Computed values

With PET-MAD-S 1.6 (machine-learned potential), we obtain for a B atom occupying a C lattice site in tetragonal Ti2CN [P4/mmm] (1/8 substitution) a substitution energy of 0.96 eV.
Calculations on a P atom occupying a S lattice site (site 1 of 4) in orthorhombic ordered Ta0.75Nb0.25S2 [Pmm2] (1/16 substitution) with PET-OMAD-S (machine-learned potential) (remark: doubtful: it includes the strain energy of another functional's geometry) yield a substitution energy of 1.95 eV.
Calculations on a Sb atom occupying a Ge lattice site in rhombohedral ordered Ge0.75Si0.25O2 [R-3] (1/6 substitution) with LDA (remark: doubtful: it includes the strain energy of another functional's geometry) yield a substitution energy of 2.16 eV.
Calculations on Se substituting for I in KI [Immm] (under -2.25% of biaxial strain in the (110) plane, 1 in 16) with SevenNet-l3i5 (machine-learned potential) yield a substitution energy of 1.85 eV.
With PET-OMat-S (machine-learned potential), we obtain for a Mg atom occupying a Ti lattice site in tetragonal Ta3TiC4 [P4/mmm] (1/4 substitution) a substitution energy of 2.75 eV.
With AM05, we obtain for a Ga atom occupying an Al lattice site (next to 6 Al and 6 V) in trigonal TiV3Al2C2 [P3m1] (1/8 substitution) (remark: doubtful: it includes the strain energy of another functional's geometry) a substitution energy of -0.11 eV.
With PET-OMat-S (machine-learned potential), we obtain for Ge substituting for Al (5-fold site) in Al2O3 [R3m] (1 in 14) a substitution energy of 5.50 eV.
With PBEsol, we obtain for a Hg atom occupying a Pt lattice site in cubic PtAsCu6 [Fm-3m] (1/4 substitution) (remark: doubtful: it includes the strain energy of another functional's geometry) a substitution energy of 1.31 eV.
With PET-OMat-S (machine-learned potential), we obtain for a W atom occupying a Re lattice site in tetragonal ReNCl4 (rhenium nitride tetrachloride) [I4] (1/4 substitution) (remark: doubtful: it includes the strain energy of another functional's geometry) a substitution energy of -0.40 eV.
Calculations on As substituting for S in Pb3S2Se [I4/mmm] (1 in 10) with PBE (remark: doubtful: it includes the strain energy of another functional's geometry) yield a substitution energy of 1.65 eV.
With PBEsol, we obtain for a Ni atom occupying a vanadium lattice site in trigonal V2N3 [P-3m1] (1/14 substitution) a substitution energy of 3.33 eV.
With MACE-MPA-0 (machine-learned potential), we obtain for a Cd atom occupying a Sb lattice site in a sheet of BiSbTe3 (1/4 substitution) a substitution energy of -0.10 eV.
With r2SCAN+D3(BJ), we obtain for a Bi atom occupying a Sn lattice site (site 3 of 3) in monoclinic HfSn3S8 [Cm] (1/6 substitution) (remark: doubtful) a substitution energy of 1.49 eV.
Calculations on a Mg atom occupying a Ga lattice site in cubic LiPtGa2 [Fm-3m] (1/16 substitution) with AM05 (remark: doubtful: it includes the strain energy of another functional's geometry) yield a substitution energy of -0.11 eV.
With r2SCAN, we obtain for a Si atom occupying a Ge lattice site in orthorhombic MgGeP2 (magnesium germanium phosphide) [Pna21] (1/8 substitution) a substitution energy of -0.49 eV.
Calculations on a Ga atom occupying a Ge lattice site (next to 5 Ge and 5 W) in orthorhombic WGeSi [Amm2] (1/8 substitution) with PET-MAD-S 1.6 (machine-learned potential) yield a substitution energy of -0.35 eV.
With PBE+D3(BJ), we obtain for Li substituting for Na in rock-salt NaBr [Fm-3m] (1 in 16) (remark: doubtful: it includes the strain energy of another functional's geometry) a substitution energy of 0.20 eV.
With LDA, we obtain for a C atom occupying a N lattice site (site 5 of 8) in monoclinic ordered Ge1.5Si1.5N4 [Cc] (1/16 substitution) (remark: doubtful: it includes the strain energy of another functional's geometry) a substitution energy of 3.81 eV.
Calculations on a Sb atom occupying a Te lattice site in cubic HgTe (mercury telluride) [F-43m] (1/16 substitution) with rev-vdW-DF2 yield a substitution energy of 0.94 eV.
Calculations on an Au atom occupying a Pt lattice site in L11 PtPd [R-3m] (1/16 substitution) with PBE yield a substitution energy of 0.23 eV.
With PBEsol, we obtain for a Sb atom occupying a Se lattice site (site 2 of 3) in rhombohedral Pb4SnSe5 [R-3m] (1/20 substitution) (remark: doubtful) a substitution energy of 1.63 eV.
Calculations on a Ru atom occupying a Ta lattice site (site 2 of 2) in orthorhombic TaWN2 [Pmm2] (1/6 substitution) with r2SCAN yield a substitution energy of 2.74 eV.
Calculations on a P atom occupying a Si lattice site (3-fold site) in trigonal Si2CGe [P3m1] (1/18 substitution) with r2SCAN yield a substitution energy of 0.94 eV.
Calculations on a Ta atom occupying a W lattice site in tetragonal ordered W0.5Mo0.5O3 [P4mm] (1/4 substitution) with LDA yield a substitution energy of -0.51 eV.